First-principles data

r2SCAN meta-GGA predicts that the (302) surface of orthorhombic ZnHfTiO5 in Pmma has a surface energy γ of 0.91 J m⁻².

r2SCAN meta-GGA gives the (01-12) surface of rhombohedral Li3Ta8Co8Ga3Sn5 in R3m (spin-restricted) (remark: may be polar) a surface energy γ of 2.32 J m⁻².

r2SCAN+rVV10 gives tetragonal Li2BeZnGa2As4 in P-4m2 an effective static dielectric constant seen by a point charge of 13.8.

r2SCAN meta-GGA predicts that Ni13Ir8Al2B6 in Fm-3m (remark: the magnetic order is undecided) has a net magnetization of 0.00 μ_B/atom.

HSE06 hybrid DFT predicts that monoclinic Ca7Mn16BeAs16 in Pm has a calculated band gap of 0.94 eV.

r2SCAN meta-GGA predicts that CsHfW2Si6N12 in P-62m has a rigidity modulus of 52 GPa and a Young's modulus (Y) of 135 GPa.

r2SCAN+rVV10 predicts that Co2TaTe2 in Pnma has an average volume per atom of 19.6 Å3/atom.

r2SCAN meta-GGA gives monoclinic Rb2Ba6CuTa3Nb6O30 in P2/m a net magnetization of 0.00 μ_B/atom.

r2SCAN meta-GGA predicts that the (010) surface of monoclinic monocalcium aluminate (CaAl2O4) in P21/m has a surface energy γ of 1.10 J m⁻².

r2SCAN meta-GGA gives Sr3CrO5 in P4/ncc a net magnetization of 0.00 μ_B/atom.

r2SCAN+rVV10 predicts that orthorhombic CdPdSn2O6 in Cmmm has a bulk elastic modulus of 187 GPa.

r2SCAN+U predicts that MnGe7V8O32 in Fmm2 has a mass density of 5.37 g/cm3 and an E_hull (compound itself excluded from the hull) of 11 meV atom⁻¹.

r2SCAN meta-GGA gives the (110) surface of tetragonal Sr3Ge2 in P4/mbm a non-dissociative CH4 adsorption energy with the r2SCAN functional of -0.14 eV.

r2SCAN meta-GGA gives RhOs3Te8 in R-3 a calculated band gap of 0.00 eV.

r2SCAN meta-GGA gives rhombohedral Be3Al2F12 in R-3c an average volume per atom of 12.3 Å3/atom.

r2SCAN, from the Fermi surface gives tetragonal HfNbAl2 in I4/mmm an average plasma frequency of 4.96 eV.

r2SCAN meta-GGA predicts that the (11-24) surface of hexagonal ZrCuSn in P63/mmc has a surface energy γ of 1.41 J m⁻².

HSE06 hybrid DFT gives trigonal La8(CN2)3N6 in P-31m a net magnetization of 0.00 μ_B/atom.

r2SCAN+rVV10 gives TlAg3F6 in P21/c a splitting between the lowest and next conduction bands at the conduction band minimum of 2.40 eV, a minimum splitting between the top two valence bands near the VBM of 0.00 eV, an effective hole mass mh* along the direction of smallest mass of 5.70 m0, a hole effective mass in the heaviest direction of 24.05 m0, an absolute VBM offset between spin channels of 0.00 eV and a splitting between the top two valence bands at the VBM of 0.02 eV.

r2SCAN+rVV10 gives the (010) surface of orthorhombic Na4Li3Ba8AgTe8F8 in Pmm2 a surface energy γ of 0.71 J m⁻².

r2SCAN meta-GGA predicts that the (112) surface of tetragonal TiNiCu in I4mm (spin-restricted) has a surface energy γ of 2.19 J m⁻².

r2SCAN meta-GGA gives a dilute solid solution of copper in alpha-iron disilicide a solution enthalpy ΔH_sol of copper of 0.39 eV, an enthalpy of solution of Cu at saturation of 0.46 eV, a change in crystal volume on incorporating a single copper impurity of 1.0 Å³ and a heat of solution at saturation minus that from the element of 0.08 eV.

r2SCAN meta-GGA predicts that the (0001) surface of CrZr15O6N18 in R3 (no spin) (remark: may be polar) has a surface energy γ of 1.20 J m⁻².

r2SCAN meta-GGA gives the (010) surface of orthorhombic Th2Ni2In in Cmmm a non-dissociative CH4 adsorption energy with the r2SCAN functional of -0.14 eV.

r2SCAN meta-GGA predicts that Mg6Ni16Si7 in Fm-3m has a mass density of 6.05 g/cm3, an E_hull (compound itself excluded from the hull) of -59 meV atom⁻¹, a cohesive energy per atom of 4.58 eV/atom and a density of states at the Fermi energy of 0.58 per eV per atom.

r2SCAN+rVV10 gives the (110) surface of GaSiAs in Cmc21 a surface energy γ of 0.90 J m⁻².

r2SCAN meta-GGA gives Tl2TiO3 in Pnma an average volume per atom of 19.3 Å3/atom.

r2SCAN+rVV10 predicts that the (11-26) surface of rhombohedral Mg8InBi6 in R-3 has a surface energy γ of 0.50 J m⁻².

r2SCAN+rVV10 gives Li2Sn3O7 in P-1 an average volume per atom of 11.9 Å3/atom.

r2SCAN+rVV10 gives rhombohedral AlGeS3 in R-3 an E_f of -0.77 eV/atom.

RPBE gives trigonal ScCu2As2 in P-3m1 (slab: large) a RPBE-calculated adsorption energy E_ads for CO of -0.46 eV.

r2SCAN meta-GGA predicts that cubic Cu24Al7Sn in Pm-3m has an E_f of -0.15 eV/atom.